Simulation summary

initially unpassivated TiN(100) with sulfur adsorbed to an areal density of 16.8 atoms/nm², A = 0.71 nm² per surface cell by r2SCAN+rVV10 (remark: a rebuilt layer, which a real surface needn't reach; from a provisional projection; the slab may be too thin) => initial mean ICOHP of the N–Ti back bonds that survive modification, for surface N that ends up lifted and bonded to 1 added S -3.39 eV, mean post-modification ICOHP of the unbroken back bonds to titanium for a lifted surface nitrogen atom bonded to 1 of the added sulfur atoms -3.82 eV